Simulation summary

According to evGW@r2SCAN, SnGeO₄ (I4̄m2, tetragonal) (under biaxial strain of -0.8% in the (001) plane) has a calculated lowest direct bandgap of 4.828 eV. According to PBEsol, Rb2CaThO4 (P2/m) (+3.6% biaxial strain in the (010) plane, other dimensions held) has a calculated lowest direct bandgap of 2.870 eV. At the B3LYP level, CuC₂N₃ (Cmcm, orthorhombic) (under biaxial strain of -1% in the (001) plane) shows a calculated lowest direct bandgap of 4.399 eV. At the r2SCAN+D3(BJ) level, Cs₂SrCaI₆ (Fm3̄m, cubic) shows a calculated lowest direct bandgap of 4.344 eV.